Simulation summary

Within vdW-DF-cx, LiZr2S4 [C2/m] (-3.6% biaxial strain in the (100) plane, other dimensions held) is found to have a D(E) averaged from about 0.2 eV below to about 0.2 eV above E_F of 0.288 states/eV per atom. NbZrPb2O6 [P4/mmm, no. 123] (external pressure of 20 GPa) was studied in DFT (LDA), where its D(E) averaged from about 0.2 eV below to about 0.2 eV above E_F equals 0.318 states/eV per atom. Co2SrAs2 [I4/mmm, no. 139] ([001]–[110] shear strain: +4.5%) was studied in DFT-r2SCAN, where its D(E) averaged from about 0.2 eV below to about 0.2 eV above E_F equals 0.555 states/eV per atom, its spin polarization near the Fermi level equals 21.79 % and its largest single-site spin moment (m_max) equals 0.626 μB. B2 ZnAg was studied in WC, where its D(E) averaged from about 0.2 eV below to about 0.2 eV above E_F equals 0.243 states/eV per atom and its average band velocity magnitude at E_F equals 14.65 10⁵ m/s. AuGd [Pm-3m] was studied in DFT (LDA) (remark: doubtful), where its D(E) averaged from about 0.2 eV below to about 0.2 eV above E_F equals 0.968 states/eV per atom and its spin polarization near the Fermi level equals -28.38 %. TiHf4C2N3 [R3m, no. 160] was studied in DFT-PBEsol, where its D(E) averaged from about 0.2 eV below to about 0.2 eV above E_F equals 0.249 states/eV per atom. Within AM05, Pt3Co3Fe2 [P-4m2, no. 115] ((001) biaxial strain, ε_∥ = +1.6%, ε_⊥ = 0) is found to have a D(E) averaged from about 0.2 eV below to about 0.2 eV above E_F of 0.856 states/eV per atom, a spin polarization near the Fermi level of -49.21 %, a largest single-site spin moment (m_max) of 2.964 μB, a strain energy of 9.706 meV/atom and an average in-plane normal stress (+ tensile, − compressive) of 7.638 GPa. Within DFT-PBEsol, CSi3 [R3m] (+2.4% biaxial strain in the (0001) plane) is found to have a D(E) averaged from about 0.2 eV below to about 0.2 eV above E_F of 0.196 states/eV per atom, an average band velocity magnitude at E_F of 6.700 10⁵ m/s and an average in-plane normal stress (+ tensile, − compressive) of 1.980 GPa. SnGe5Si2 [R3m] (-1.5% biaxial strain in the (0001) plane) was studied in GFN1-xTB (tight binding), where its D(E) averaged from about 0.2 eV below to about 0.2 eV above E_F equals 0.087 states/eV per atom, its strain energy equals 4.709 meV/atom and its average in-plane normal stress (+ tensile, − compressive) equals -1.962 GPa. Within PW91, TaGeSi [Cm] (on the lattice of WGeSi) is found to have a D(E) averaged from about 0.2 eV below to about 0.2 eV above E_F of 0.243 states/eV per atom. Within DFT-PBE, NiSi (nickel monosilicide) [Pmmn, no. 59] (+1.5% equibiaxial strain in (001)) is found to have a D(E) averaged from about 0.2 eV below to about 0.2 eV above E_F of 0.300 states/eV per atom, an average band velocity magnitude at E_F of 5.690 10⁵ m/s, a strain energy of 4.793 meV/atom and an average in-plane normal stress (+ tensile, − compressive) of 4.365 GPa. MoTiN2 [P-3m1, no. 164] was studied in DFT (LDA) (remark: doubtful), where its D(E) averaged from about 0.2 eV below to about 0.2 eV above E_F equals 0.262 states/eV per atom. TiMnAsSb [P3m1, no. 156] was studied in DFT-PBE, where its D(E) averaged from about 0.2 eV below to about 0.2 eV above E_F equals 0.689 states/eV per atom, its average band velocity magnitude at E_F equals 3.117 10⁵ m/s, its spin polarization near the Fermi level equals 9.46 % and its largest single-site spin moment (m_max) equals 3.045 μB. Within DFT-PBE, zinc-blende tungsten mononitride is found to have a D(E) averaged from about 0.2 eV below to about 0.2 eV above E_F of 0.959 states/eV per atom, an average band velocity magnitude at E_F of 4.506 10⁵ m/s and an energy per atom referenced to the P63mc structure of 399.9 meV/atom. Within DFT-r2SCAN, Al4NbTi [Amm2, no. 38] is found to have a D(E) averaged from about 0.2 eV below to about 0.2 eV above E_F of 0.570 states/eV per atom. γ-Ni3Mo (same cell size and shape as TaNi3) was studied in DFT (LDA), where its D(E) averaged from about 0.2 eV below to about 0.2 eV above E_F equals 0.858 states/eV per atom. Within DFT-PBEsol, D022 Pd3V (+1.2% equibiaxial strain in (001)) is found to have a D(E) averaged from about 0.2 eV below to about 0.2 eV above E_F of 0.830 states/eV per atom, an average band velocity magnitude at E_F of 2.859 10⁵ m/s, a spin polarization near the Fermi level of 23.22 %, a largest single-site spin moment (m_max) of 0.368 μB, a strain energy of 3.340 meV/atom and an average in-plane normal stress (+ tensile, − compressive) of 3.228 GPa. Within DFT-PBE, BiFeCaPbO6 [F-43m, no. 216] (remark: doubtful) is found to have a D(E) averaged from about 0.2 eV below to about 0.2 eV above E_F of 0.265 states/eV per atom and a spin polarization near the Fermi level of -80.19 %. Within DFT-r2SCAN, ordered Ta0.5Nb0.5HfSi2 [Pmmm, no. 47] is found to have a D(E) averaged from about 0.2 eV below to about 0.2 eV above E_F of 0.410 states/eV per atom. Mo2W2Ta [Cm, no. 8] was studied in MS2, where its D(E) averaged from about 0.2 eV below to about 0.2 eV above E_F equals 0.408 states/eV per atom. Within DFT-PBE, Mo2TiNb [Fm-3m, no. 225] (same cell size and shape as NbWMo2) is found to have a D(E) averaged from about 0.2 eV below to about 0.2 eV above E_F of 1.101 states/eV per atom and an average band velocity magnitude at E_F of 5.051 10⁵ m/s. Within DFT-r2SCAN, CuCo [P-6m2, no. 187] (+1% strain applied along the [11-20] axis) is found to have a D(E) averaged from about 0.2 eV below to about 0.2 eV above E_F of 0.584 states/eV per atom, an average band velocity magnitude at E_F of 4.870 10⁵ m/s, a spin polarization near the Fermi level of -53.48 % and a largest single-site spin moment (m_max) of 1.984 μB. Within PW91, SnVS4 [Cmmm, no. 65] (same cell size and shape as NbSnS4) is found to have a D(E) averaged from about 0.2 eV below to about 0.2 eV above E_F of 0.557 states/eV per atom, a spin polarization near the Fermi level of 77.00 % and a largest single-site spin moment (m_max) of 1.463 μB. A sheet of ReSSe was studied in DFT-PBEsol, where its D(E) averaged from about 0.2 eV below to about 0.2 eV above E_F equals 0.271 states/eV per atom.